Calculated properties

[r2SCAN] ZnBeO2 (space group Pmc21): density = 4.87 g/cm³, cohesive energy = 4.98 eV/atom